DFT results

Calculations on the reaction Si-O + HCl → Si-Cl + H-O of one molecule with one Si-O bond in glassy Zn₂SiO₄ (at one 1.61 Å bond picked for a low transition state, with the attacked Si bonded to 4 O, and the leaving O to 1 Si and 2 Zn at angles of 100° and 163° to the bond) with rev-vdW-DF2 on r²SCAN+rVV10 geometries (remark: the same calculation in r2SCAN+rVV10 missed its lab check on reaction energies; a learned potential made the glass; other bonds change too; the search is unsure in glasses with a metal; the molecule splits at another bond first) yield a reaction energy (from the free gas and the empty glass, negative if favourable) of 0.77 eV.

With r²SCAN+rVV10, we obtain for the reaction PH2* + H* → PH* + H2(g) (elimination from an adsorbed fragment; the group's H leaves with the other site's H) at two bonded surface atoms (Ge-PH2 and Ge-H) on H-terminated Ge(110) except at the reaction site (1.36 nm² cell) (remark: not checked against measurements; the path's product lies well above the lowest) a reaction energy (to the separated products) of 1.99 eV, a reaction energy (to the adsorbed products, before desorption) of 1.95 eV and a desorption energy of the gaseous product of 0.04 eV.

Calculations on Ti(CH₃)* → Ti(CH₂)* + H* on Si/Ti-terminated Ti₅Si₃(0001) with rev-vdW-DF2 (remark: this method puts whole depositions too far uphill; the program warned about an electronic state) yield a reaction energy (each species adsorbed separately) of -0.92 eV.

With rev-vdW-DF2, we obtain for the reaction Cu(P(CH₃)₃)* → Cu* + P(CH₃)₃* on Al/Cu-terminated θ-CuAl₂(101) (remark: this method puts whole depositions too far uphill) a reaction energy (each species adsorbed separately) of 0.28 eV.

With rev-vdW-DF2//r²SCAN+rVV10, we obtain for the reaction N-SiHCl2* + NH2 → N-SiHCl(NH2)* + Cl (ligand's substitution by a radical; following N-H* + SiHCl3 → N-SiHCl2* + HCl; the grafted Si is bonded to one NH of the surface) on β-Si₃N₄(0001) surface with 6.0 NH₂/nm² and 6.0 NH/nm² (1.50 nm² cell) (remark: not checked against measurements) a reaction energy (from the separated reactants to the separated products) of 0.11 eV, a reaction energy (from the separated reactants to the adsorbed products, before desorption) of -1.32 eV and a desorption energy of the gaseous product of 1.43 eV.

Calculations on SiFN(CH₃)₂* → N(CH₃)₂* + SiF* on the Si-terminated HfSi(210) surface (b < c < a) with RPBE//rev-vdW-DF2 (remark: not checked against measurements) yield a reaction energy (each species adsorbed separately) of 0.73 eV.

With optB88-vdW//rev-vdW-DF2, we obtain for the reaction Mo(CH2CHCH2)Cp(CO)2* + O* → MoCp(CO)2* + CH2CH(CH2)O* on Mo(111) (remark: this method puts whole depositions too far uphill) a reaction energy (each species adsorbed separately) of 0.66 eV.

With rev-vdW-DF2, we obtain for the decomposition of SiH₃Cl* to SiH₃* + Cl* over silicon-terminated Mo₃Si(110) with preadsorbed bromine (7.4 atoms/nm²) (1.35 nm² cell) (remark: not checked against measurements; the layer rearranges into a higher form than its reference, and a lower one may exist; an adsorbed state may be short-lived) a reaction energy (each species adsorbed separately) of 1.13 eV.

Calculations on the dissociation of adsorbed CH₃OH to adsorbed CH₃ and OH on the Ru(101̄5) surface with CO preadsorbed at a coverage of 8.9 nm⁻² (1.35 nm² cell) with RPBE//rev-vdW-DF2 (remark: not checked against measurements; the layer rearranges into a higher form than its reference, and a lower one may exist; the search may have missed a lower arrangement of the layer) yield a reaction energy (each species adsorbed separately) of 0.15 eV.

Calculations on the reaction Ga(CH3)2* → GaCH3* + CH3* (decomposition of an adsorbed fragment; the group's CH3 moves to a surface In atom that is bonded to its site, and its Ga atom bonds to a surface P atom that is two bonds from its site) at two bonded surface atoms (In-CH3 and P-Ga(CH3)2) on otherwise clean InP(110) (1.47 nm² cell) with HSE06-D3(BJ)//r²SCAN+rVV10 (remark: not checked against measurements) yield a reaction energy of 0.37 eV and a reaction energy (to the product, at the best site found) of 0.20 eV.

With optB88-vdW//rev-vdW-DF2, we obtain for dissociation of adsorbed cyclo[C(O)CCH₂CH₂CHCCH₂CH₂] into cyclo[C(O)CCHCH₂CHCCH₂CH₂]* and H* on Pt(111) (remark: not checked against measurements) a reaction energy (each species adsorbed separately) of -0.39 eV.

Calculations on the surface reaction Ni(cyclo[CCHCHCHCH])(CH₂CHCH₂)(ads) → Ni(CH₂CHCH₂)(ads) + cyclo[CCHCHCHCH](ads) on NiAl(100) (Al termination) with RPBE//rev-vdW-DF2 (remark: this method puts whole depositions too far uphill; an adsorbate's ring lies on the surface, and has nearly left its metal) yield a reaction energy (each species adsorbed separately) of -0.57 eV.

Calculations on the decomposition of adsorbed BH₂OC(CF₃)(CHC(CF₃)(O)) to adsorbed hfac and BH₂ on Rh(100) (hfac: hexafluoroacetylacetonate) with optB88-vdW//rev-vdW-DF2 (remark: not checked against measurements; a lower, chelated state may have been missed) yield a reaction energy (each species adsorbed separately) of -0.35 eV.

Calculations on the reaction SiH3CH3* → SiH2CH3* + H* on Ni/Si-terminated NiSi(010) (axes b < a < c) with optB88-vdW//rev-vdW-DF2 (remark: not checked against measurements; a bond is so stretched that an adsorbate may be little more than its pieces) yield a reaction energy (each species adsorbed separately) of -0.65 eV.

Calculations on the reaction WF5* → WF4* + F* (further dissociation; following WF6 → WF5* + F*; the grafted W is bonded to four Al of the surface) on bare Al(111) (1.10 nm² cell) with RPBE//r²SCAN+rVV10 (remark: not checked against measurements; a structure isn't fully relaxed; the initial surface has a lower form; the starting surface has a lower form) yield a reaction energy (to the product, at the best site found) of -0.85 eV.

Calculations on the reaction CH3CCH* → CH3CC* + H* on Co/Si-terminated CoSi2(110) with RPBE//rev-vdW-DF2 (remark: not checked against measurements) yield a reaction energy (each species adsorbed separately) of 0.95 eV.

With optB88-vdW//rev-vdW-DF2, we obtain for the reaction SiH3Cl* → SiH3* + Cl* on Si-terminated PtSi(011) (axes b < a < c) precovered with 3.8 CH3 per nm² (1.58 nm² cell) (remark: not checked against measurements) a reaction energy (each species adsorbed separately) of -1.32 eV.

With rev-vdW-DF2 on r²SCAN+rVV10 geometries, we obtain for the reaction Ge-O + NH3 → Ge-NH2 + H-O of one molecule with one Ge-O bond in glassy GeO₂ (at one 1.76 Å bond picked for a low product, with the attacked Ge bonded to 4 O, and the leaving O to 2 Ge at an angle of 142° to the bond) (remark: the same calculation in r2SCAN+rVV10 missed its lab check on reaction energies; a learned potential made the glass) a reaction energy (from the free gas and the empty glass, negative if favourable) of -0.78 eV.

Calculations on the reaction Ge-Se + H2 → Ge-H + H-Se of one molecule with one Ge-Se bond in glassy GeSe (at one 2.4 Å bond picked for a low product, with the attacked Ge bonded to 4 Se, and the leaving Se to 2 Ge at an angle of 94° to the bond) with r²SCAN+rVV10 (remark: this method missed its lab check on reaction energies; a learned potential made the glass) yield a reaction energy (from the free gas and the empty glass, negative if favourable) of 0.09 eV.

With optB88-vdW//rev-vdW-DF2, we obtain for the splitting of CHNH₂* into NH₂* and CH* on the scandium/silicon-terminated (010) face of ScSi (c the shortest axis, b the longest) (remark: not checked against measurements) a reaction energy (each species adsorbed separately) of -1.52 eV.

With rev-vdW-DF2 on r²SCAN+rVV10 geometries, we obtain for the reaction Sc-O + HF → Sc-F + H-O of one molecule with one Sc-O bond in glassy Sc₂O₃ (at one 2.45 Å bond picked as typical, with the attacked Sc bonded to 7 O, and the leaving O to 5 Sc at angles of 89°, 89°, 92° and 155° to the bond) (remark: the same calculation in r2SCAN+rVV10 missed its lab check on reaction energies; a learned potential made the glass; other bonds change too; the search is unsure in glasses with a metal; the molecule falls apart with no barrier; the attacked bond doesn't fully break) a reaction energy (from the free gas and the empty glass, negative if favourable) of 0.17 eV.

With rev-vdW-DF2, we obtain for the reaction CNH2* → CNH* + H* on Al/Ru-terminated RuAl(110) (remark: not checked against measurements) a reaction energy (each species adsorbed separately) of 0.07 eV.

With r²SCAN+rVV10//rev-vdW-DF2, we obtain for the elementary step *SiBrI₃ → *SiI₃ + *Br on tetragonal-phase MoSi₂(110) with mixed Mo/Si termination (remark: not checked against measurements) a reaction energy (each species adsorbed separately) of -0.69 eV.

With HSE06-D3(BJ)//r²SCAN+rVV10, we obtain for the etch step SF4(g) → F (on 1 Si) + SF3 (on 1 C) (SF4 breaking its S-F bond) on adsorbate-free 4H-SiC(112̄0) (1.07 nm² cell) (remark: not checked against measurements) a reaction energy (from the separated reactants to the product) of -2.76 eV.

Calculations on the reaction NH3* → NH2* + H* on Al/Co-terminated CoAl(110) precovered with 6.6 AlCl per nm² (0.91 nm² cell) with optB88-vdW//rev-vdW-DF2 (remark: not checked against measurements) yield a reaction energy (each species adsorbed separately) of -0.15 eV.

With rev-vdW-DF2 on r²SCAN+rVV10 geometries, we obtain for the reaction Zn-O + H2 → Zn-H + H-O of one molecule with one Zn-O bond in glassy ZnSnO₃ (at one 2.07 Å bond picked as typical, with the attacked Zn bonded to 4 O, and the leaving O to 3 Zn and 1 Sn at angles of 80°, 109° and 125° to the bond) (remark: the same calculation in r2SCAN+rVV10 missed its lab check on reaction energies; a learned potential made the glass; other bonds change too; the search is unsure in glasses with a metal; reducing the cations instead may be far more favourable; the energy may include a settling of the glass) a reaction energy (from the free gas and the empty glass, negative if favourable) of 1.64 eV.

Calculations on the TiSi₂(131) surface step CHOH(ad) → COH(ad) + H(ad) (Strukturbericht C54, Si/Ti-terminated, cell edges a < b < c) with RPBE//rev-vdW-DF2 (remark: not checked against measurements) yield a reaction energy (each species adsorbed separately) of 0.38 eV.

Calculations on the reaction Si-O + NH3 → Si-NH2 + H-O of one molecule with one Si-O bond in amorphous TiSi2O6 (at one 1.66 Å bond picked for a low transition state, with the attacked Si bonded to 4 O, and the leaving O to 1 Si and 1 Ti at an angle of 142° to the bond) with r²SCAN+rVV10 (remark: this method missed its lab check on reaction energies; a learned potential made the glass; other bonds change too; the search is unsure in glasses with a metal; counted from a lower form of the glass) yield a reaction energy (from the free gas and the empty glass, negative if favourable) of -0.28 eV.

With rev-vdW-DF2//r²SCAN+rVV10, we obtain for the etch step (*Si)3SiBr + Br(g) → (*Si)2SiBr2 + *Si• (Br• breaking the Si-Si back bond) on Br-terminated Si(111) with one Br per top-layer Si atom (1.15 nm² cell) (remark: not checked against measurements; the product isn't quite the equation's; without the halogen atom's spin-orbit coupling) a reaction energy (from the separated reactants to the product, at the best site found) of 1.33 eV.

With r²SCAN+rVV10//rev-vdW-DF2, we obtain for the reaction AlCpI* → Al(Cp)* + I* on Al-terminated Ni2Al3(10-11) (remark: this method puts whole depositions too far uphill) a reaction energy (each species adsorbed separately) of -0.24 eV.

Calculations on the reaction Ir(MeCp)(cod)* + O* → Ir(cyclo[CCH2CH2CHCHCH2CH2CH])(MeCp)* + OH* on Ir(100) (cod: 1,5-cyclooctadiene) with optB88-vdW//rev-vdW-DF2 (remark: this method puts whole depositions too far uphill; an adsorbate's ring lies on the surface, and has nearly left its metal) yield a reaction energy (each species adsorbed separately) of -3.28 eV.

With PBE0-D3(BJ) on r²SCAN+rVV10 geometries, we obtain for the reaction Si-C + HCl → Si-Cl + H-C of one molecule with one Si-C bond in amorphous SiOCN with 11% H (modelled as Si40O40N18C10H14) (lowest found in a search over such bonds) (remark: the same calculation in r2SCAN+rVV10 missed its lab check on reaction energies; the glass is a bond-switching model) a reaction energy (from the free gas and the empty glass, negative if favourable) of -2.92 eV.